DFT results

[r2SCAN meta-GGA] cubic ordered Sr0.75Ca0.25Au in Im-3m: reflectivity (450 nm) = 24 %, reflectivity (550 nm) = 42 %, reflectivity (633 nm) = 59 %, reflectivity (650 nm) = 60 %
[r2SCAN meta-GGA] CrZnAl2 in I-4m2: reflectivity (450 nm) = 55 %, reflectivity (550 nm) = 51 %, reflectivity (633 nm) = 51 %, reflectivity (650 nm) = 48 %
[r2SCAN meta-GGA] Ba2IrPd3Sn4 in P-4m2: reflectivity (450 nm) = 40 %, reflectivity (550 nm) = 58 %, reflectivity (633 nm) = 60 %, reflectivity (650 nm) = 61 %
[r2SCAN meta-GGA] orthorhombic Ru5Rh3 in Pmm2: reflectivity (450 nm) = 72 %, reflectivity (550 nm) = 72 %, reflectivity (633 nm) = 72 %, reflectivity (650 nm) = 72 %
[r2SCAN meta-GGA] tetragonal La2Pt3AlSi4 in P-4m2: reflectivity (450 nm) = 46 %, reflectivity (550 nm) = 45 %, reflectivity (633 nm) = 45 %, reflectivity (650 nm) = 46 %
[r2SCAN meta-GGA] tetragonal HfTa2Si2 in P4/mbm: reflectivity (450 nm) = 48 %, reflectivity (550 nm) = 53 %, reflectivity (633 nm) = 55 %, reflectivity (650 nm) = 55 %
[r2SCAN+rVV10] tetragonal SrRuGe in P4/nmm: reflectivity (450 nm) = 38 %, reflectivity (550 nm) = 42 %, reflectivity (633 nm) = 42 %, reflectivity (650 nm) = 42 %
[r2SCAN meta-GGA] tetragonal InNb4O5F in P4/mmm: reflectivity (450 nm) = 29 %, reflectivity (550 nm) = 44 %, reflectivity (633 nm) = 43 %, reflectivity (650 nm) = 43 %
[r2SCAN+rVV10] tetragonal CaInBi2 in P4/mmm: reflectivity (450 nm) = 67 %, reflectivity (550 nm) = 72 %, reflectivity (633 nm) = 76 %, reflectivity (650 nm) = 77 %
[r2SCAN meta-GGA] orthorhombic Sc3Pt2Si3 in Cmcm: reflectivity (450 nm) = 46 %, reflectivity (550 nm) = 45 %, reflectivity (633 nm) = 49 %, reflectivity (650 nm) = 50 %
[r2SCAN meta-GGA] rhombohedral Sc4Cu2AuAl in R-3m: reflectivity (450 nm) = 42 %, reflectivity (550 nm) = 44 %, reflectivity (633 nm) = 47 %, reflectivity (650 nm) = 48 %
[r2SCAN meta-GGA] rhombohedral La3Y2 in R-3m: reflectivity (450 nm) = 64 %, reflectivity (550 nm) = 65 %, reflectivity (633 nm) = 64 %, reflectivity (650 nm) = 64 %
[r2SCAN meta-GGA] tetragonal La2Sc4Si3O2 in I4/mmm: reflectivity (450 nm) = 40 %, reflectivity (550 nm) = 42 %, reflectivity (633 nm) = 41 %, reflectivity (650 nm) = 40 %
[r2SCAN meta-GGA] tetragonal MgPt2Cu in P4/mmm: reflectivity (450 nm) = 55 %, reflectivity (550 nm) = 57 %, reflectivity (633 nm) = 60 %, reflectivity (650 nm) = 59 %
[r2SCAN meta-GGA] tetragonal Ca4Pd3Pt in P4/mmm: reflectivity (450 nm) = 50 %, reflectivity (550 nm) = 68 %, reflectivity (633 nm) = 73 %, reflectivity (650 nm) = 73 %
[r2SCAN meta-GGA] orthorhombic Pd3Ag2Au3 in Immm: reflectivity (450 nm) = 52 %, reflectivity (550 nm) = 56 %, reflectivity (633 nm) = 60 %, reflectivity (650 nm) = 61 %